According to HISS, Al5Co [P-3m1] (remark: doubtful: the cells may be in different spin or electronic states, so their differences needn't come from the stated change) has a magnetic moment per atom of 0.26 μB per atom.

According to DFT (PBEsol), the (100) surface of Np2Rh2In [P4/mbm] (7.5 Å film) has a magnetic moment per atom of 1.41 μB per atom.

According to DFT (PBEsol), Fe2MnNi [I4/mmm] (remark: doubtful) has a magnetic moment per atom of 0.48 μB per atom.

According to BEEF-vdW, a (001) slab of CoNi2 [I4_1/amd] (20.7 Å thick) has a magnetic moment per atom of 1.01 μB per atom.

At the DFT-LDA level, Co3Rh [P4/mmm] shows a magnetic moment per atom of 1.20 μB per atom.

At the DFT (PBEsol) level, barium iron niobate [Fm-3m] (remark: not the ground state) shows a magnetic moment per atom of 0.49 μB per atom.

At the HSE12s level, the (010) surface of MnFeGe [Pmmn] (9.4 Å film) shows a magnetic moment per atom of 2.39 μB per atom.

At the DFT (r2SCAN) level, a (100) slab of HfMn2P2 [I4/mmm] (3.8 Å thick) shows a magnetic moment per atom of 1.40 μB per atom.

According to optPBE-vdW, Au6CrPd5 [Immm] (remark: not the ground state) has a magnetic moment per atom of 0.34 μB per atom.

According to DFT (PBEsol), the (10-11) surface of PdNi2 [P-3m1] (8.8 Å film) has a magnetic moment per atom of 0.56 μB per atom.

At the rVV10 level, FeNiSe4 [C2/m] shows a magnetic moment per atom of 0.23 μB per atom.

According to DFT (PBEsol), a (001) slab of CuFe2Pd6 [Fmmm] (11.6 Å thick) has a magnetic moment per atom of 0.95 μB per atom.